Calculated properties

crystal, space group, method, remark, highest-frequency Γ mode without LO–TO splitting [1/cm]
Hg₅SSe₄, "R3m, rhombohedral", Stillinger-Weber (force field), without LO-TO splitting, 335